DFT results

crystal; space group; system; functional; remark; ²⁵Mg quadrupolar coupling constant CQ [MHz]; Voronoi atomic spin population ρ [electrons]
MgO; Fm-3m; lithium-lithium pair (Li_Mg–Li_Mg), charge -1, spin 1/2, about C2v symmetry, nucleus: Mg with 6 O at 2.07 to 2.13 Å, 2.13 Å from the atom with the most spin, mean of 2 alike; r2SCAN on HSE06 geometries; HSE06, which gave the structure, may spread the hole too far; 2.06; -0.005